Calculations on a (110)-oriented surface of intermetallic TiNbRu2 [P4/mmm] (slab thickness = 6.5 Å) with DFT-PBEsol yield a mean NN distance of 2.622 Å, a geometric slab thickness excluding atomic radii of 4.516 Å and a shortest interatomic contact of 2.564 Å.
With DFT-PBEsol, we obtain for a (001)-oriented surface of lithium aluminum oxide (LiAlO2) [P41212] (slab thickness = 4.7 Å) a mean NN distance of 1.736 Å, a geometric slab thickness excluding atomic radii of 3.364 Å and a shortest interatomic contact of 1.672 Å.
Calculations on a sheet of 1T-TaS2 [P-3m1] (4 layers) with PBE+D3(BJ) yield a mean NN distance of 2.467 Å, a vertical height h between the lowest and highest atoms of 20.48 Å and an average interlayer spacing of 5.793 Å.
Calculations on a (001)-oriented surface of GeO2 [I41/amd] (slab thickness = 13.7 Å) with DFT-PBEsol yield a mean NN distance of 1.884 Å, a geometric slab thickness excluding atomic radii of 12.37 Å and a shortest interatomic contact of 1.868 Å.